r2SCAN+rVV10 run on MgNb3Ir2NiIn2 [No. 38] finished: density of states N(E) averaged over approximately EF ± 0.2 eV = 0.466 states/eV per atom